rhombohedral Cu₅Ge [R32, no. 155]
functional: optB88-vdW
density of states within about 0.2 eV of the Fermi level: 0.275 states/eV per atom

cubic IrRu₇ [Fm3̄m, no. 225]
functional: MS-B86bl
density of states within about 0.2 eV of the Fermi level: 0.958 states/eV per atom

tetragonal Fe₆PtPdNi₂ [P4mm, no. 99]
functional: HISS
remark: doubtful: the run may have ended in a false, metastable or unconverged electronic or spin state
density of states within about 0.2 eV of the Fermi level: 0.259 states/eV per atom
spin polarisation near the Fermi level: -22.03 %

PbO2 [Fm-3m]
functional: r2SCAN+D3(BJ)
density of states within about 0.2 eV of the Fermi level: 0.254 states/eV per atom
mean Fermi velocity: 2.117 10⁵ m/s

hexagonal MnGa₂Al₆ [P6̄2m, no. 189]
functional: SCAN
remark: doubtful
density of states within about 0.2 eV of the Fermi level: 0.313 states/eV per atom

VTe2 [P63mc], at 2 GPa
functional: rev-vdW-DF2
density of states within about 0.2 eV of the Fermi level: 0.720 states/eV per atom
spin polarisation near the Fermi level: -1.55 %
orbital moment of the most magnetic element: -0.010 μB

rhombohedral LiSc₄Co₂ [R3̄m, no. 166], lattice parameters set to LiSc₄Ir₂ values
functional: r²SCAN
density of states within about 0.2 eV of the Fermi level: 0.941 states/eV per atom
elastic constant C11: 71.88 GPa
elastic constant C12: 47.72 GPa
elastic constant C13: 60.34 GPa
elastic constant C33: 61.34 GPa
elastic constant C44: 31.53 GPa

CrSi [P213], +3% biaxial strain in the (110) plane
functional: vdW-DF
remark: doubtful: the average over energy may be far from the value at the Fermi level itself, and can even change the other way
density of states within about 0.2 eV of the Fermi level: 1.121 states/eV per atom

HgSnS [Cmcm], at 2 GPa
functional: rev-vdW-DF2
density of states within about 0.2 eV of the Fermi level: 0.122 states/eV per atom

MnIrCoAl [P4/nmm], +2.4% uniaxial strain along [001], other dimensions held
functional: r²SCAN
density of states within about 0.2 eV of the Fermi level: 0.591 states/eV per atom
spin polarisation near the Fermi level: 7.68 %
largest spin moment on one atom: 3.619 μB
orbital moment of the most magnetic element: 0.035 μB
energy relative to the unstrained cell: 5.433 meV/atom
uniaxial stress, positive in tension: 5.651 GPa

tetragonal TiNi₆Ga [P4/mmm, no. 123]
functional: GGA-PBEsol
density of states within about 0.2 eV of the Fermi level: 0.783 states/eV per atom

Zr6OsNi [I4/mmm]
functional: optPBE-vdW
density of states within about 0.2 eV of the Fermi level: 1.000 states/eV per atom

tetragonal TiRh, +2% biaxial strain in (001), no Poisson relaxation
functional: HSE
density of states within about 0.2 eV of the Fermi level: 0.780 states/eV per atom
mean Fermi velocity: 5.396 10⁵ m/s

tetragonal Mn₂Fe₂PtNi₃ [I4mm, no. 107]
functional: DFT-LDA
density of states within about 0.2 eV of the Fermi level: 1.333 states/eV per atom
spin polarisation near the Fermi level: 27.33 %
largest spin moment on one atom: 2.378 μB

cubic Ag₃Sn [Fm3̄m, no. 225], lattice parameters set to Pd₃Sn values
functional: r²SCAN
density of states within about 0.2 eV of the Fermi level: 0.193 states/eV per atom
mean Fermi velocity: 13.75 10⁵ m/s
elastic constant C11: 200.6 GPa
elastic constant C12: 202.3 GPa
elastic constant C44: 96.85 GPa

orthorhombic MnMo₅ [Cmmm, no. 65]
functional: DFT-LDA
remark: not the ground state
density of states within about 0.2 eV of the Fermi level: 1.018 states/eV per atom
spin polarisation near the Fermi level: 10.08 %
largest spin moment on one atom: 0.293 μB

trigonal WVS₂Se₂ [P3m1, no. 156]
functional: r2SCAN+rVV10
density of states within about 0.2 eV of the Fermi level: 0.551 states/eV per atom

cubic Mg₂Sc₆O [Fm3̄m, no. 225]
functional: HSE
density of states within about 0.2 eV of the Fermi level: 0.701 states/eV per atom
shear modulus (Hill average): 46.04 GPa
Young's modulus (Hill average): 111.7 GPa
elastic constant C11: 103.0 GPa
elastic constant C12: 46.04 GPa
elastic constant C44: 63.56 GPa

monoclinic La₃Cu₂Sn₄ [C2/m, no. 12], (100)-plane biaxial strain: +2%
functional: r2SCAN+SOC
density of states within about 0.2 eV of the Fermi level: 0.420 states/eV per atom

orthorhombic Ni₄CuAl₃ [Pmmm, no. 47]
functional: HSE03
density of states within about 0.2 eV of the Fermi level: 0.437 states/eV per atom

tetragonal Fe₃CoMnNi [P4mm, no. 99], (001)-plane biaxial strain: +1.6%
functional: PBEsol+SOC
density of states within about 0.2 eV of the Fermi level: 1.345 states/eV per atom
largest spin moment on one atom: 2.715 μB
largest orbital moment on one atom, in size: 0.066 μB

hexagonal Ta₄MgC₂As [P6̄m2, no. 187]
functional: HSE
density of states within about 0.2 eV of the Fermi level: 0.270 states/eV per atom
shear modulus (Hill average): 117.6 GPa
Young's modulus (Hill average): 283.9 GPa
elastic constant C11: 318.5 GPa
elastic constant C12: 51.27 GPa
elastic constant C13: 110.7 GPa

orthorhombic NbNi [Pmma, no. 51], uniaxially strained by +1.2% along [001]
functional: GGA-PBEsol
density of states within about 0.2 eV of the Fermi level: 1.073 states/eV per atom
mean Fermi velocity: 2.999 10⁵ m/s
energy relative to the unstrained cell: 1.113 meV/atom
uniaxial stress, positive in tension: 2.337 GPa

monoclinic LaYMn₂CSi₂ [Cm, no. 8]
functional: r²SCAN
density of states within about 0.2 eV of the Fermi level: 0.715 states/eV per atom